First-principles data

[DFT (LDA)] MnFe2PtNi2 in C2/m (remark: doubtful: it includes the strain energy of another functional's geometry): energy of formation = 0.02 eV/atom
[PBEsol+D3] SrB2S4 in R-3, rhombohedral: energy of formation = -1.01 eV/atom
[PET-OMat-S+D3(BJ) (machine-learned potential)] AgCdPS4 in I-4, tetragonal: energy of formation = -0.39 eV/atom
[MACE-MPA-0+D3(BJ) (machine-learned potential)] LuAl2CNO in R-3m, rhombohedral: energy of formation = -1.77 eV/atom
[SevenNet-0 (machine-learned potential)] LaRuZn in P-62m: energy of formation = -0.33 eV/atom
[PET-MAD-S 1.6 (machine-learned potential)] Sn8Se5STe2 in F222: energy of formation = -0.36 eV/atom
[SevenNet-l3i5 (machine-learned potential)] Cu2Sc3AlO8 in R-3m, rhombohedral: energy of formation = -2.45 eV/atom
[DFT-PBEsol] Y4Li2InGa in R-3m: energy of formation = -0.34 eV/atom
[SevenNet-l3i5 (machine-learned potential)] FeCo4In5 in P4/mmm, tetragonal: energy of formation = 0.15 eV/atom
[DFT-PBEsol] Li5HF4 in C2/m, monoclinic: energy of formation = -2.45 eV/atom
[PET-OMat-S+D3(BJ) (machine-learned potential)] AgScTeS in I212121, orthorhombic: energy of formation = -0.86 eV/atom
[LAK] ordered Hf0.25Zr0.5Ti0.25O2 in I4/mmm, tetragonal (remark: doubtful: it includes the strain energy of another functional's geometry): energy of formation = -3.58 eV/atom
[MS-PBEl] ordered BaMo0.5W0.5O3 in Fm-3m, cubic: energy of formation = -2.32 eV/atom
[rMS-RPBEl] BaHg2Bi4 in Cmmm (remark: doubtful: it includes the strain energy of another functional's geometry): energy of formation = -0.29 eV/atom
[DFT-r2SCAN] Sc3AuIn2 in P4/mmm, tetragonal: energy of formation = -0.65 eV/atom
[RPA@r2SCAN] GeCO4 in I-4: energy of formation = -1.40 eV/atom
[MACE-MPA-0 (machine-learned potential)] zirconium germanate in R-3m, rhombohedral: energy of formation = -2.31 eV/atom
[DFT-PBEsol] BaCdMnZn2As2O2 in I4mm, tetragonal: energy of formation = -0.92 eV/atom
[DFT (LDA)] LiHg2TlO4 in I-42m: energy of formation = -0.89 eV/atom
[DFT-r2SCAN] Zn6SSeTe4 in Cm: energy of formation = -0.53 eV/atom
[DFT-HSE06] W2VSnS8 in P3m1, trigonal (remark: doubtful: it includes the strain energy of another functional's geometry): energy of formation = -0.51 eV/atom
[DFT-PBEsol] Ag2ZnSiSe2Te2 in C2: energy of formation = -0.20 eV/atom
[DFT-PBEsol] MnFeCo2Pt6 in P21/m (remark: not the ground state): energy of formation = -0.15 eV/atom
[MS2] Nb2TaW6 in C2/m, monoclinic (remark: doubtful: it includes the strain energy of another functional's geometry): energy of formation = -0.05 eV/atom
[optB88-vdW] CsRbAgBi in Amm2: energy of formation = -0.46 eV/atom
[AM05] Hf2PtNiSi4 in Pm, monoclinic: energy of formation = -0.71 eV/atom
[DFT-PBEsol] Ba2HfBiO6 in P-1, triclinic: energy of formation = -2.68 eV/atom
[MACE-MPA-0 (machine-learned potential)] MnRh5Ag2 in I4/mmm (remark: not the ground state): energy of formation = 0.07 eV/atom
[DFT-PBEsol] Bi6Se5 in C2/m, monoclinic: energy of formation = -0.18 eV/atom
[DFT-HSE06] Fe5Co2Pd in R3m, rhombohedral: energy of formation = -0.18 eV/atom
[DFT-PBEsol] Cd2ZnO3 in P-3m1, trigonal: energy of formation = -1.15 eV/atom
[vdW-DF-C09] NaAs4N3O6 in P6/mmm, hexagonal (remark: doubtful: it includes the strain energy of another functional's geometry): energy of formation = -0.88 eV/atom